Within LDA, BiSbTe3 (space group P2/m) is found to have a cell volume per atom of 31.9 Å^3/atom.
Within SevenNet-l3i5 (machine-learned potential), CoNiSi4 (space group R-3m) is found to have a cell volume per atom of 13.0 Å^3/atom.